Task: estimate the r²SCAN result for BaHf4O9 (Pmmn).
Answer: average volume per atom 14.9 Å³ per atom

Q: What does r²SCAN give for tetragonal Al2GeLaZn (I4mm)?
A: The average volume per atom is 19.9 Å³ per atom.